First-principles data

At the HSE06 on r²SCAN geometries level, an O atom (bonded to 3 Ga; 2.48 Å from the defect) at interstitial H (charge +1; as a hydroxyl; nearest metals Ga at 2.3 Å, Ga at 2.4 Å, In at 2.8 Å, Ga at 3.0 Å and Ga at 3.0 Å) in non-crystalline In-Ga oxide of metal composition In:Ga = 1:2 (remark: such values missed their lab check; a learned potential made the glass; the sign means little, as η is near 1) shows a quadrupole coupling C_Q of ¹⁷O of 5.34 MHz.
According to r²SCAN, an O atom (bonded to 1 In, 1 Ga and 1 Zn; 3.70 Å from the defect) at interstitial H (charge -1; as a hydroxyl; nearest metals Ga at 2.3 Å, Zn at 2.5 Å, Zn at 2.8 Å, Ga at 2.9 Å and In at 2.9 Å) in amorphous indium gallium zinc oxide with an atomic ratio of In:Ga:Zn = 2:3:1 (remark: such values missed their lab check; a learned potential made the glass; it may ionize in a larger cell; metals trap two of the electrons, and in HSE06 such forms are almost never as stable as charge +1) has a quadrupole coupling C_Q of ¹⁷O of 4.42 MHz and a field-gradient asymmetry η of 0.32.
According to r²SCAN with semicore states, an O atom (bonded to 4 In at 2.09 to 2.35 Å) (the lower in coupling of 2 such) in non-crystalline In-Zn oxide of metal composition In:Zn = 2:1 (pristine structure from quench run 7) (remark: such values missed their lab check; a learned potential made the glass) has a quadrupole coupling C_Q of ¹⁷O of -2.40 MHz.
At the HSE06 on r²SCAN geometries level, an O atom (bonded to 3 In and 1 Zn; 3.45 Å from the defect) at interstitial H (charge +1; as a hydroxyl; nearest metals In at 2.6 Å, Zn at 2.7 Å, In at 2.8 Å, In at 2.8 Å and Ga at 2.9 Å) in amorphous In-Ga-Zn oxide (In:Ga:Zn = 5:1:6) (remark: such values missed their lab check; a learned potential made the glass) shows a quadrupole coupling C_Q of ¹⁷O of 1.74 MHz.
At the r²SCAN level, an O atom (bonded to 4 In; 2.84 Å from the defect) at interstitial H (charge -1; as a hydroxyl; nearest metals Ga at 2.4 Å, In at 2.6 Å, In at 2.7 Å, In at 2.8 Å and In at 2.9 Å) in non-crystalline In-Ga oxide of metal composition In:Ga = 3:1 (remark: such values missed their lab check; a learned potential made the glass; metals trap two of the electrons, and in HSE06 such forms are almost never as stable as charge +1; includes a lasting rearrangement of the glass) shows a quadrupole coupling C_Q of ¹⁷O of 3.42 MHz and a field-gradient asymmetry η of 0.59.
At the HSE06 on r²SCAN geometries level, an O atom (bonded to 2 In and 1 Zn; 3.80 Å from the defect) at interstitial H (charge -1; as a hydroxyl; nearest metals Zn at 2.3 Å, Zn at 2.6 Å, In at 2.7 Å, In at 2.7 Å and In at 3.0 Å) in non-crystalline In-Zn oxide of metal composition In:Zn = 5:1 (remark: such values missed their lab check; a learned potential made the glass; it may ionize in a larger cell; metals trap two of the electrons, and in HSE06 such forms are almost never as stable as charge +1; includes a lasting rearrangement of the glass) shows a quadrupole coupling C_Q of ¹⁷O of 3.44 MHz.
At the r²SCAN level, an O atom (bonded to 3 Ga; 2.82 Å from the defect) at interstitial H (charge -1; as a hydroxyl; nearest metals Zn at 2.3 Å, Ga at 2.4 Å, Ga at 2.5 Å, Zn at 2.6 Å and Ga at 3.3 Å) in amorphous Ga-Zn oxide (Ga:Zn = 2:1) (remark: such values missed their lab check; a learned potential made the glass; it may ionize in a larger cell; metals trap two of the electrons) shows a quadrupole coupling C_Q of ¹⁷O of 6.51 MHz and a field-gradient asymmetry η of 0.09.
At the HSE06 on r²SCAN geometries level, an O atom (bonded to 3 In and 1 Zn; 2.56 Å from the defect) at an O vacancy with one H 4.1 Å away (charge -1; as H on metal; the missing O was bonded to 3 In and 1 Ga; the metals nearest to the vacant site are In at 1.6 Å, In at 1.7 Å, In at 2.5 Å, In at 3.3 Å and In at 3.4 Å) in amorphous indium gallium zinc oxide with an atomic ratio of In:Ga:Zn = 4:1:1 (remark: such values missed their lab check; a learned potential made the glass; it may ionize in a larger cell; metals trap two of the electrons, and in HSE06 such forms are almost never as stable as charge +1) shows a quadrupole coupling C_Q of ¹⁷O of -4.40 MHz.
At the r²SCAN level, an O atom (bonded to 2 In and 2 Zn; 3.20 Å from the defect) at interstitial H (charge -1; as a hydroxyl; nearest metals Zn at 2.5 Å, Zn at 2.6 Å, Zn at 2.7 Å, In at 2.9 Å and Zn at 3.2 Å) in non-crystalline In-Zn oxide of metal composition In:Zn = 1:1 (remark: such values missed their lab check; a learned potential made the glass; it may ionize in a larger cell; metals trap two of the electrons, and in HSE06 such forms are almost never as stable as charge +1) shows a quadrupole coupling C_Q of ¹⁷O of 2.50 MHz and a field-gradient asymmetry η of 0.64.
According to r²SCAN, an O atom (bonded to 4 Zn; 2.75 Å from the defect) at interstitial H (charge -1; as H on metal; nearest metals Zn at 1.6 Å, Zn at 1.6 Å, Zn at 2.8 Å, Zn at 2.9 Å and Zn at 3.2 Å) in non-crystalline Ga-Zn oxide of metal composition Ga:Zn = 1:5 (remark: such values missed their lab check; a learned potential made the glass; usually not the lowest form at this charge; includes a lasting rearrangement of the glass) has a quadrupole coupling C_Q of ¹⁷O of -2.66 MHz and a field-gradient asymmetry η of 0.30.
At the LAK on r²SCAN geometries level, an O atom (bonded to 1 In and 2 Ga; 3.31 Å from the defect) at interstitial H (charge -1; as a hydroxyl; nearest metals Ga at 2.6 Å, Ga at 2.6 Å, Ga at 2.7 Å, Ga at 2.8 Å and Ga at 3.0 Å) in non-crystalline In-Ga oxide of metal composition In:Ga = 1:5 (remark: such values missed their lab check; a learned potential made the glass; metals trap two of the electrons, and in HSE06 such forms are almost never as stable as charge +1; includes a lasting rearrangement of the glass) shows a quadrupole coupling C_Q of ¹⁷O of 5.72 MHz.
At the LAK on r²SCAN geometries level, an O atom (bonded to 2 In, 1 Ga and 1 Zn; 2.95 Å from the defect) at an O vacancy holding two H (charge +2; as one H on metal and a hydroxyl; the missing O was bonded to 2 In, 1 Ga and 1 Zn; nearest metals In at 2.2 Å, Zn at 2.2 Å, In at 2.3 Å, Ga at 2.3 Å and In at 3.4 Å) in amorphous In-Ga-Zn oxide (In:Ga:Zn = 5:1:3) (remark: such values missed their lab check; a learned potential made the glass) shows a quadrupole coupling C_Q of ¹⁷O of -2.20 MHz.
According to r²SCAN, an O atom (of a hydroxyl; neighbours Ga at 1.87 Å (which has 4 O), In at 2.16 Å (5 O); H at 0.996 Å; 1.0 Å from the defect) at interstitial H (charge +1; as a hydroxyl; nearest metals Ga at 2.3 Å, Ga at 2.5 Å, In at 2.7 Å, In at 2.8 Å and Ga at 3.3 Å) in non-crystalline In-Ga oxide of metal composition In:Ga = 1:1 (remark: such values missed their lab check; a learned potential made the glass; includes a lasting rearrangement of the glass) has a quadrupole coupling C_Q of ¹⁷O of 6.23 MHz and a field-gradient asymmetry η of 0.29.
At the HSE06 on r²SCAN geometries level, an O atom (bonded to 1 In and 2 Zn; to 2 In and 2 Zn without the defect; 2.80 Å from the defect) at an O vacancy with one H 2.7 Å away (charge -1; as H on metal; the missing O was bonded to 1 In, 1 Ga and 1 Zn; the metals nearest to the vacant site are Zn at 1.8 Å, In at 1.8 Å, In at 2.8 Å, In at 2.9 Å and Ga at 3.1 Å) in amorphous In-Ga-Zn oxide (In:Ga:Zn = 4:2:3) (remark: such values missed their lab check; a learned potential made the glass; metals trap two of the electrons, and in HSE06 such forms are almost never as stable as charge +1) shows a quadrupole coupling C_Q of ¹⁷O of -2.52 MHz.
At the r²SCAN level, an O atom (bonded to 2 In and 1 Ga; 2.65 Å from the defect) at interstitial H (charge -1; as H on metal; nearest metals Ga at 1.5 Å, In at 2.5 Å, Ga at 2.6 Å, Ga at 3.1 Å and In at 3.4 Å) in non-crystalline In-Ga oxide of metal composition In:Ga = 2:1 (remark: such values missed their lab check; a learned potential made the glass; usually not the lowest form at this charge; includes a lasting rearrangement of the glass) shows a quadrupole coupling C_Q of ¹⁷O of 5.34 MHz and a field-gradient asymmetry η of 0.47.
According to LAK on r²SCAN geometries, an O atom (bonded to 4 Zn; 2.76 Å from the defect) at interstitial H (charge -1; as H on metal; nearest metals In at 1.8 Å, Zn at 1.9 Å, Zn at 2.1 Å, In at 2.9 Å and In at 2.9 Å) in amorphous In-Zn oxide (In:Zn = 1:2) (remark: such values missed their lab check; a learned potential made the glass; usually not the lowest form at this charge) has a quadrupole coupling C_Q of ¹⁷O of -1.96 MHz.
At the HSE06 on r²SCAN geometries level, an O atom (bonded to 1 In, 1 Ga and 2 Zn; 3.53 Å from the defect) at an O vacancy (charge +2; the missing O was bonded to 2 Ga and 1 Zn; nearest metals Ga at 1.4 Å, Zn at 2.2 Å, Ga at 2.5 Å, Zn at 2.7 Å and Zn at 2.8 Å) in amorphous indium gallium zinc oxide with an atomic ratio of In:Ga:Zn = 2:1:3 (remark: such values missed their lab check; a learned potential made the glass; includes a lasting rearrangement of the glass) shows a quadrupole coupling C_Q of ¹⁷O of 4.60 MHz.
At the r²SCAN level, an O atom (bonded to 1 In and 2 Ga; 3.82 Å from the defect) at interstitial H (charge -1; as a hydroxyl; nearest metals Ga at 2.5 Å, In at 2.7 Å, Ga at 2.7 Å, In at 2.9 Å and Ga at 3.1 Å) in amorphous indium gallium zinc oxide with an atomic ratio of In:Ga:Zn = 3:1:1 (remark: such values missed their lab check; a learned potential made the glass; it may ionize in a larger cell; metals trap two of the electrons, and in HSE06 such forms are almost never as stable as charge +1; includes a lasting rearrangement of the glass) shows a quadrupole coupling C_Q of ¹⁷O of 4.56 MHz and a field-gradient asymmetry η of 0.84.
At the LAK on r²SCAN geometries level, an O atom (bonded to 2 In and 2 Zn; 2.58 Å from the defect) at an O vacancy with one H 3.3 Å away (charge -1; as H on metal; the missing O was bonded to 3 In and 1 Zn; the metals nearest to the vacant site are In at 1.7 Å, In at 2.1 Å, In at 2.5 Å, In at 2.7 Å and Zn at 3.7 Å) in amorphous indium gallium zinc oxide with an atomic ratio of In:Ga:Zn = 3:1:2 (remark: such values missed their lab check; a learned potential made the glass; it may ionize in a larger cell; metals trap two of the electrons, and in HSE06 such forms are almost never as stable as charge +1) shows a quadrupole coupling C_Q of ¹⁷O of -0.87 MHz.
According to LAK on r²SCAN geometries, an O atom (bonded to 2 In and 2 Zn; 2.41 Å from the defect) at an O vacancy (charge +2; the missing O was bonded to 1 In and 2 Zn; nearest metals Zn at 2.0 Å, Zn at 2.4 Å, In at 2.7 Å, Ga at 3.1 Å and Ga at 3.5 Å) in amorphous indium gallium zinc oxide with an atomic ratio of In:Ga:Zn = 1:1:2 (remark: such values missed their lab check; a learned potential made the glass) has a quadrupole coupling C_Q of ¹⁷O of -2.06 MHz.
At the LAK on r²SCAN geometries level, an O atom (bonded to 1 In, 1 Ga and 1 Zn; 2.96 Å from the defect) at interstitial H (charge +1; as a hydroxyl; nearest metals Ga at 2.4 Å, Zn at 2.4 Å, Ga at 2.9 Å, Zn at 3.0 Å and In at 3.3 Å) in amorphous indium gallium zinc oxide with an atomic ratio of In:Ga:Zn = 2:1:2 (remark: such values missed their lab check; a learned potential made the glass) shows a quadrupole coupling C_Q of ¹⁷O of 4.76 MHz.
According to LAK on r²SCAN geometries, an O atom (bonded to 4 Ga at 1.91 to 2.25 Å) in Ga2O3 (amorphous) (pristine structure from quench run 5) (remark: such values missed their lab check; a learned potential made the glass; the sign means little, as η is near 1) has a quadrupole coupling C_Q of ¹⁷O of 2.10 MHz.
According to r²SCAN, an O atom (bonded to 3 Ga and 1 Zn; 2.63 Å from the defect) at interstitial H (charge +1; as a hydroxyl; nearest metals Ga at 2.3 Å, Zn at 2.3 Å, Ga at 2.6 Å, Ga at 2.7 Å and Ga at 2.8 Å) in amorphous Ga-Zn oxide (Ga:Zn = 5:1) (remark: such values missed their lab check; a learned potential made the glass; includes a lasting rearrangement of the glass; the sign means little, as η is near 1) has a quadrupole coupling C_Q of ¹⁷O of -3.25 MHz and a field-gradient asymmetry η of 0.93.
At the HSE06 on r²SCAN geometries level, an O atom (bonded to 3 In; to 4 In without the defect; 3.58 Å from the defect) at interstitial H (charge -1; as a hydroxyl; nearest metals In at 2.3 Å, In at 2.7 Å, In at 2.7 Å, In at 2.8 Å and In at 3.1 Å) in In2O3 (amorphous) (remark: such values missed their lab check; a learned potential made the glass; it may ionize in a larger cell; metals trap two of the electrons, and in HSE06 such forms are almost never as stable as charge +1; includes a lasting rearrangement of the glass; the sign means little, as η is near 1) shows a quadrupole coupling C_Q of ¹⁷O of 4.81 MHz.